Computed values

formula & space group & system & functional & remark & result \\
\hline
α-Al2O3 & R-3c & N on O's site next to a vacancy of O, net spin 1 μB at charge +2 and 0 μB at charge +1, in a metastable form at charge +2 & HISS & such values missed their lab check & emission bandwidth at 0 K for electron capture by a center of charge +2 0.81 eV \\
4H-carborundum & - & ($\mathrm{S_{C}}$ + $\mathrm{N_{i}}$) complex, on the hexagonal site of C, net spin 1 μB at charge 0 and 0 μB at charge -1, in a metastable form at charge -1 & DD-r2SCAN & one charge is never the lowest (negative U); such values missed their lab check & PL FWHM (0 K, hole capture, initial charge -1) 0.47 eV \\
C & Fd-3m & interstitial C, net spin 1 μB at charge -1 and 0 μB at charge -2, in a metastable form at charge -1 & HSE06 & such values missed their lab check & emission bandwidth at 0 K for electron capture by a center of charge -1 0.19 eV; PL FWHM (0 K, hole capture, initial charge -2) 0.19 eV \\
wurtzite aluminium nitride & P6$_{3}$mc, No. 186 & $\mathrm{Na_{Al}}$ center, net spin 3 μB at charge +1 and 2 μB at charge 0 & DD-r2SCAN & the spin is unsure; such values missed their lab check & PL FWHM (0 K, hole capture, initial charge 0) 0.46 eV \\
diamond cubic elemental silicon & Fd$\bar{3}$m, No. 227 & ($\mathrm{Ge_{Si}}$ + $\mathrm{Cu_{i}}$) complex, net spin 0 μB at charge +1 and 1 μB at charge 0 & HISS & depends on the cell's size; such values missed their lab check & emission bandwidth at 0 K for electron capture by a center of charge +1 0.04 eV; PL FWHM (0 K, hole capture, initial charge 0) 0.04 eV \\
hafnium dioxide & Pca2$_{1}$, No. 29 & $\mathrm{C_{O}}$ center, on the O site with 4 Hf neighbours at a mean 2.18 Å, net spin 0 μB at charge +6 and 1 μB at charge +5, in a metastable form at charge +6 & HSE06 & it has rearranged away from the named sites; one charge is never the lowest (negative U); an unsure charge correction; a lower structure may be missing; such values missed their lab check & emission bandwidth at 0 K for electron capture by a center of charge +6 0.53 eV \\
beta-Si3N4 & P63/m & interstitial Ta, net spin 2 μB at charge +1 and 1 μB at charge 0 & r2SCAN & such values missed their lab check & emission bandwidth at 0 K for electron capture by a center of charge +1 0.50 eV; PL FWHM (0 K, hole capture, initial charge 0) 0.54 eV \\
m-zirconium oxide & - & $\mathrm{Tc_{Zr}}$ center, net spin 2 μB at charge +1 and 3 μB at charge 0 & HSE06 & such values missed their lab check & emission bandwidth at 0 K for electron capture by a center of charge +1 0.59 eV \\